Formula & Case & Functional & Remark & Result \\
\hline
W(110), with half a layer of O in threefold hollows (2×1) & In atom (in C2H6In; bonded to 2 C, and to 3 W of the surface) of the adsorbed product of the step InMe3 → InMe2* + Me*, coverage 0.88 per nm² & r2SCAN ΔSCF on r2SCAN+rVV10 geometries & its lab check passed, but had no case like this; its calibration, in a metal, may not carry over; the product may have lower forms & In 3d5/2 core-level binding energy relative to E_F (calibrated against one experimental peak) 444.04 eV \\
(101) surface of α-cristobalite SiO2 bearing 2.4 trimethylsiloxy and 2.4 OH groups per square nanometer & In atom (bonded to 3 Cl, and to O of the surface) of intact adsorbed InCl3, adsorption density 0.61 nm⁻² & HSE06 ΔSCF on r2SCAN+rVV10 geometries & its lab check passed, but had no case like this; one of several forms of this termination; its calibration, in a metal, may not carry over & In 3d5/2 binding energy (referenced to the vacuum level of the adsorbate-free surface, calibrated to one measured line) 451.12 eV \\